First-principles data

When O bound to the Ta vacancy in trigonal Ta₂C (P-3m1, No. 164) is calculated with PBEsol on rescaled r²SCAN geometries (remark: not checked against measurements), the log10 of the vacancies per host atom needed to trap half of the O (100 °C) is -21.8, the log10 of the vacancies per host atom needed to trap half of the O (400 °C) is -12.5 and the log10 of the vacancies per host atom needed to trap half of the O (800 °C) is -8.2. We ran DFT (r2SCAN) on O bound to the V vacancy in trigonal V₂N (P-31m, No. 162) (remark: not checked against measurements) and found that its log10 of the vacancies per host atom needed to trap half of the O (100 °C) is -15.1, its log10 of the vacancies per host atom needed to trap half of the O (400 °C) is -8.6 and its log10 of the vacancies per host atom needed to trap half of the O (800 °C) is -5.5. We ran PBEsol on rescaled r²SCAN geometries on O bound to the Si vacancy in orthorhombic ZrSi₂ (Cmcm, No. 63) (the lowest of the inequivalent Si sites) (remark: not checked against measurements) and found that its log10 of the vacancies per host atom needed to trap half of the O (100 °C) is -17.8, its log10 of the vacancies per host atom needed to trap half of the O (400 °C) is -10.1 and its log10 of the vacancies per host atom needed to trap half of the O (800 °C) is -6.6.